Gold substituting for nickel in B20 NiSi [P213] (dopant: Au, 25%) was studied in LDA (VWN), where its DOS within ~0.4 eV of E_F equals 0.395 states/eV per atom.
Within r²SCAN, oxygen substituting for nitrogen (site 4 of 4) in Zr2HfN3 [P-3m1] (on 1 of 18 sublattice sites) is found to have a DOS within ~0.4 eV of E_F of 0.261 states/eV per atom.
Within rSCAN, InGaTe2 [P4/mmm] is found to have a DOS within ~0.4 eV of E_F of 0.405 states/eV per atom.
Within PBE, a neutral tin-site vacancy (site 2 of 2) in SnGe2 [P3m1] (supercell size: 24 atoms) is found to have a DOS within ~0.4 eV of E_F of 0.286 states/eV per atom.